Calculated properties

According to r2SCAN+rVV10 with HSE06 band edges, a hexagonal NiSb(10-10) contact to hexagonal BN(0001) (remark: this method failed a lab check: a barrier's change between two metals on one substrate) has an n-type barrier height of 3.25 eV and a p-type barrier height of 2.27 eV.

At the r2SCAN+rVV10 with HSE06 band edges level, 1L-ZrS3 in contact with Zn(10-10) (remark: this method failed a lab check: a barrier's change between two contacts, against spectra) shows an n-type barrier height of 0.119 eV and a p-type barrier height of 1.90 eV.

At the r2SCAN+rVV10 with HSE06 band edges level, a monoclinic Ni3Sn4(20-1) contact to hexagonal Sc2O2S(0001) (remark: this method failed a lab check: a barrier's change between two metals on one substrate) shows an n-type barrier height of 1.03 eV and a p-type barrier height of 2.22 eV.

According to r2SCAN+rVV10 with HSE06 band edges, Fm-3m Al(111) on F-43m GaSb(111)B, fit 4 (remark: this method failed a lab check: a barrier's change between two metals on one substrate) has an n-type barrier height of 0.714 eV and a p-type barrier height of -0.0992 eV. As measured, Al on GaSb has a Schottky barrier for electrons of 0.6 eV (300 K, n-type; average where reported values spread).